Calculated properties

Task: estimate the r2SCAN meta-GGA result for Mo₂CoB₂ (P4/mbm).
Answer: net magnetic moment 0.15 μB per atom

Q: What does r2SCAN meta-GGA give for CeFe₂H₆ (P6/mmm)?
A: The net magnetic moment is 0.00 μB per atom.

Task: estimate the r2SCAN+rVV10 result for Ba3Cu (Cmcm).
Answer: net magnetic moment 0.00 μB per atom

Task: estimate the r2SCAN meta-GGA result for Ba5AgIn2 (I4/mcm).
Answer: net magnetic moment 0.00 μB per atom

Q: What does r2SCAN+rVV10 give for La6OsCl11 (C2/m)?
A: The net magnetic moment is 0.00 μB per atom.

Q: What does AM05 give for spinel ZnFe₂O₄ (Fd3̄m)?
A: The net magnetic moment is 0.29 μB per atom.

Q: What does r2SCAN meta-GGA give for Sr₄IrGe (C2/c)?
A: The net magnetic moment is 0.00 μB per atom.

Q: What does r2SCAN+U give for CaCuRhO₄ (C2/c)?
A: The net magnetic moment is 0.29 μB per atom.

Task: estimate the r2SCAN meta-GGA result for Ba₂NbO₄ (P2₁/c).
Answer: net magnetic moment 0.00 μB per atom

Q: What does r2SCAN meta-GGA give for La₄FeGe (P1̄)?
A: The net magnetic moment is 0.00 μB per atom.

Task: estimate the r2SCAN+rVV10 result for Rb₃U₂S₇ (C2/m).
Answer: net magnetic moment 0.08 μB per atom

Task: estimate the r2SCAN+U result for Fe2TiO4 (Imma).
Answer: net magnetic moment 0.00 μB per atom
In the lab, Fe2TiO4 (ulvöspinel, Fd-3m) shows a saturation moment per atom of 0.029 μB (in a saturating field, approximate; weak net moment of a nominal antiferromagnet).

Task: estimate the r2SCAN meta-GGA result for ordered LaSn₀.₂₅Si₀.₇₅ (Cm).
Answer: net magnetic moment 0.00 μB per atom

Q: What does r2SCAN+U+rVV10 give for Ag₂Fe₂Cl₇ (P2₁)?
A: The net magnetic moment is 0.09 μB per atom.

Task: estimate the r2SCAN meta-GGA result for SrCaZn (P4/nmm).
Answer: net magnetic moment 0.00 μB per atom

Task: estimate the r2SCAN+rVV10 result for Ba2P (Pnnm).
Answer: net magnetic moment 0.00 μB per atom

Q: What does r2SCAN+rVV10 give for Ba₅P₂O (Pnma)?
A: The net magnetic moment is 0.00 μB per atom.

Task: estimate the r2SCAN+U result for KPbFeOF6 (P21/m).
Answer: net magnetic moment 0.00 μB per atom

Task: estimate the r2SCAN meta-GGA result for Li₂PaSnSe₄ (P2/m).
Answer: net magnetic moment 0.00 μB per atom

Task: estimate the r2SCAN+U result for AgCuCoF₆ (P3̄1c).
Answer: net magnetic moment 0.00 μB per atom

Q: What does r2SCAN meta-GGA give for ScTa₆Cl₁₈ (R3̄)?
A: The net magnetic moment is 0.00 μB per atom.

Q: What does r2SCAN+rVV10 give for Ba₆IrO₂ (C2/m)?
A: The net magnetic moment is 0.00 μB per atom.

Task: estimate the r2SCAN+U+rVV10 result for RbAg₂MnBr₈ (P1̄).
Answer: net magnetic moment 0.00 μB per atom

Task: estimate the r2SCAN meta-GGA result for ZrCl3 (P63/mcm) (remark: in its own antiferromagnetic order).
Answer: net magnetic moment 0.00 μB per atom

Q: What does r2SCAN meta-GGA give for YFeCoGe₂ (I4̄m2)?
A: The net magnetic moment is 0.00 μB per atom.

Task: estimate the r2SCAN meta-GGA result for SrCa₄Zn (P4/mmm).
Answer: net magnetic moment 0.00 μB per atom

Q: What does r2SCAN+rVV10 give for PuBr2Cl3 (Cm)?
A: The net magnetic moment is 0.00 μB per atom.

Task: estimate the r2SCAN meta-GGA result for YScMg4 (C2/m).
Answer: net magnetic moment 0.00 μB per atom

Task: estimate the r2SCAN meta-GGA result for LaTiOSe₂ (C2/m).
Answer: net magnetic moment 0.10 μB per atom

Q: What does r2SCAN+U give for LaVO₃ (P2₁/c)?
A: The net magnetic moment is 0.00 μB per atom.

Task: estimate the r2SCAN meta-GGA result for Y₂ScC₂ (C2/m).
Answer: net magnetic moment 0.00 μB per atom

Task: estimate the r2SCAN meta-GGA result for Ca₄Ag (I4̄2d).
Answer: net magnetic moment 0.03 μB per atom